Computed values

We ran HSE12 on Ag₅Sn(100) (Cmmm) (8.4-Å-thick slab) and found that its density of states within about 0.2 eV of the Fermi level is 0.164 states/eV per atom.

When a Cd-for-Sn substitution in Sr₂Pt₄Ga₃Sn (P4̄m2) (1 in every 4 substituted) is calculated with r2SCAN, the density of states within about 0.4 eV of the Fermi level is 0.457 states/eV per atom.